Calculated properties

Calculations on SrCoO6At (space group P312) with HSE06 yield a lattice parameter a of 5.122 Å, a c lattice constant of 5.480 Å, a D_calc of 6.036 g/cm³, an average nearest-neighbor distance of 1.982 Å and a shortest interatomic distance of 1.903 Å.
Calculations on the (11-20) ZrInSeS surface (space group R3m) (d_slab = 3.6 Å) with HSE06 (remark: doubtful: it includes the strain energy of another functional's geometry) yield a surface energy per unit area of 0.5 J m-2.
With HSE12, we obtain for the point defect Se_At in K2LaO6At (space group Fm-3m) (1/4 substitution) (remark: doubtful) a computed maximum bandgap in the neighbourhood of the Fermi energy of 1.364 eV.
With PET-OMat-S (machine-learned potential), we obtain for the point defect Li_Zn in Nb2ZnAl3 (space group P6_3/mmc) (1/6 substitution) a substitution energy E_sub of -0.1 eV.
With r2SCAN, we obtain for AuAsTe (space group C2/m) a V/N of 26 Å^3/atom.
Calculations on the (100) TaCoNi2 surface (space group I-4m2) (d_slab = 7.2 Å) with r2SCAN yield an average nearest-neighbor distance of 2.476 Å, a film thickness (nucleus to nucleus) of 5.402 Å and a shortest interatomic distance of 2.433 Å.
Calculations on the point defect Ca_Ba in C14 Laves phase BaMg2 (1/12 substitution) with r2SCAN yield a mean density of states in a window of roughly ±0.4 eV centred on EF of 0.757 states/eV per atom.
With HSE06, we obtain for the (110) MnCu3Al4 surface (space group P4/mmm) (d_slab = 10.3 Å) (remark: doubtful) a mean density of states in a window of roughly ±0.2 eV centred on EF of 0.198 states/eV per atom.
Calculations on InGaAlSb3 (space group Pm) with HSE06 yield a computed maximum bandgap in the neighbourhood of the Fermi energy of 0.817 eV and a computed gap between the highest occupied and lowest unoccupied levels of 0.817 eV.
Calculations on the (100) IrPt surface (space group P4/nmm) (d_slab = 8.2 Å) with HISS+SOC yield a mean density of states in a window of roughly ±0.2 eV centred on EF of 0.728 states/eV per atom.
With r2SCAN, we obtain for the (001) MgV4S8 surface (space group F-43m) (d_slab = 9.7 Å) a maximum atom-resolved spin moment of 1.676 μ_B.
With HSE06, we obtain for the point defect V_Li^{0} in NaLiTa2S4 (space group P-3m1) (72-atom host supercell) a computed maximum bandgap in the neighbourhood of the Fermi energy of 0.887 eV and a maximum atom-resolved spin moment of 0.041 μ_B.
With HSE06, we obtain for a (010)-oriented slab of Nb3Mo2Ru (film thickness ~14 Å, {110}-oriented with respect to the parent cubic axes, Ag in place of the outermost Ru) a computed bandgap of 0.0 eV.
With PBEsol, we obtain for the (010) GdO2 surface (space group C2/m) (d_slab = 7.8 Å) a maximum atom-resolved spin moment of 6.834 μ_B.
Calculations on a neutral Cl vacancy in VCl3 (space group P-31m) (24-atom cell) with HSE06+D3(BJ) yield a computed gap between the highest occupied and lowest unoccupied levels of 0.424 eV, a net magnetic moment of the simulation cell (spin only) of 13 μ_B and a maximum atom-resolved spin moment of 2.129 μ_B.
With EV93, we obtain for the point defect Mn_Co in CoNiCuSi (space group F-43m) (1/8 substitution) a mean density of states in a window of roughly ±0.4 eV centred on EF of 0.631 states/eV per atom.
Calculations on Ca2Ir4ZnP3 (space group P-4m2) with r2SCAN+D3(BJ) yield a mean density of states in a window of roughly ±0.4 eV centred on EF of 0.369 states/eV per atom.
Calculations on Co3Pt2NiSi3 (space group P3m1) with PBEsol yield a bulk modulus B0 of 213 GPa.
Calculations on the (110) Cr2Rh3Zn surface (space group P4/mmm) (d_slab = 4.2 Å) with PBEsol yield an electron work function of 4.7 eV.
With PBEsol+SOC, we obtain for MnNiSn (space group F-43m) a mean density of states in a window of roughly ±0.2 eV centred on EF of 0.640 states/eV per atom, a maximum atom-resolved spin moment of 3.422 μ_B and a maximum absolute m_orb over all atomic sites of 0.019 μ_B.
With vdW-DF2, we obtain for As substituting for S (site 2 of 7) in Hf2Nb2S7Te (space group Cm) (1 in 14) (remark: doubtful: it includes the strain energy of another functional's geometry) a substitution energy E_sub of 1.7 eV.
With HSE06, we obtain for the point defect Fe_Ni (site 1 of 2) in CoPt3Ni2Si6 (space group P4mm) (1/8 substitution) a mean density of states in a window of roughly ±0.4 eV centred on EF of 0.155 states/eV per atom.
With r2SCAN+D3(BJ), we obtain for the point defect V_Se^{0} in ZrNbSe2Te2 (space group P2/m) (24-atom host supercell) a mean radial shift ⟨Δr⟩ of the defect's first neighbours (negative if inward) of 0.433 Å and a maximum change in position of a host atom of 0.482 Å.
With LDA, we obtain for ZnAlAsS (space group R3m) an orientationally averaged effective hole mass (harmonic average) of 0.256 m₀.
With PBEsol, we obtain for ScGeTe (space group P4/nmm) (remark: without LO-TO splitting) a top zone-centre optical mode of 228 1/cm.
With r2SCAN+SOC, we obtain for the (001) YRh4Ge2 surface (space group P4_2/mnm) (d_slab = 9.6 Å) an electron work function of 4.4 eV.
With r2SCAN+SOC, we obtain for Sc5HfN6 (space group C2/m) (remark: doubtful: it includes the strain energy of another functional's geometry) a heat of formation of -2.2 eV per atom.
With PBEsol, we obtain for La3B4 (space group Immm) (remark: without LO-TO splitting) a top zone-centre optical mode of 1131 1/cm.
With HSE06, we obtain for the (010) LiCrGe2O6 surface (space group C2/c) (d_slab = 8.5 Å) a magnetization M of 0.3 μB/atom.
With HSE12s+SOC, we obtain for the (110) Ta4WMo surface (space group P4/mmm) (d_slab = 4.5 Å) (remark: doubtful: it includes the strain energy of another functional's geometry) a surface energy per unit area of 3.0 J m-2.
Calculations on the (010) SrLaAuSTe2 surface (space group Cmcm) (d_slab = 7.2 Å) with HISS+SOC yield an EA of 2.9 eV.
With LDA (VWN), we obtain for Os substituting for Fe in Nb2V3Fe (space group R-3m) (1 in 4) a mean density of states in a window of roughly ±0.4 eV centred on EF of 1.055 states/eV per atom.